Simulation summary

Calculations on Sr2TiHfO6 (space group P4/mmm) (at 1.5 GPa) with PBE yield a change in volume of -0.895 %.

Calculations on PbGe2C (space group P3m1) (at 1.5 GPa) with rev-vdW-DF2 yield a change in volume of -2.127 %.

Calculations on manganese diboride (MnB2) (space group P6/mmm) (at 15 GPa) with PBEsol yield a change in volume of -5.173 %.

Calculations on BiRuO3 (space group P4mm) (at 10 GPa) with rev-vdW-DF2 yield a change in volume of -5.769 %.

With PBEsol, we obtain for CaAl2ZrO6 (space group R32) (at 3 GPa) a change in volume of -1.496 %.

Calculations on InGa6As7 (space group R3m) (at 8 GPa) with PBEsol yield a change in volume of -9.198 %.

Calculations on GeSiO4 (space group P6_3) (at 3 GPa) with PBE yield a change in volume of -6.478 %.

Calculations on scheelite-type NaO4I (at 12 GPa) with PBE yield a change in volume of -20.96 %.

With rVV10, we obtain for AlB2N3 (space group R32) (at 0.5 GPa) a change in volume of -1.629 %.

With PBEsol, we obtain for La2RuAlO6 (space group P4/mmm) (at 6 GPa) a change in volume of -2.639 %.

Calculations on Na2MgC2O6 (space group R-3) (at 2.5 GPa) with PBE yield a change in volume of -3.597 %.

Calculations on Cd3SeTe2 (space group I-4m2) (at 3 GPa) with PBEsol yield a change in volume of -5.658 %.

With PBE, we obtain for WMoCo3Ru3 (space group P-6m2) (at 10 GPa) a change in volume of -3.207 %.

Calculations on Li2AgNbO4 (space group P-6m2) (at 12 GPa) with PBEsol yield a change in volume of -12.39 %.

With rev-vdW-DF2, we obtain for SnZnSSe (space group P-6m2) (at 2 GPa) a change in volume of -9.221 %.

With PBEsol, we obtain for WMo (space group R-3m) (at 3 GPa) a change in volume of -1.048 %.

With PBEsol, we obtain for TlGaSeTe (space group P4mm) (at 8 GPa) a change in volume of -15.07 %.

Calculations on B2NP (space group P-6m2) (at 2 GPa) with r2SCAN+D3(BJ) yield a change in volume of -5.949 %.

With PBEsol, we obtain for Si5C4Sn (space group R3m) (at 10 GPa) a change in volume of -9.078 %.

Calculations on Li8HfO6 (space group R-3) (at 6 GPa) with PBEsol yield a change in volume of -5.124 %.

With PBE, we obtain for beryllium sulfate (BeSO4) (space group I-4) (at 4 GPa) a change in volume of -10.32 %.

Calculations on LaHf3Bi5 (space group P-62m) (at 3 GPa) with PBE yield a change in volume of -7.008 %.

With PBEsol, we obtain for RbLuAsI (space group R3m) (at 4 GPa) a change in volume of -10.22 %.

Calculations on Pb2HfTiO6 (space group I4mm) (at 7.5 GPa) with r2SCAN yield a change in volume of -4.864 %.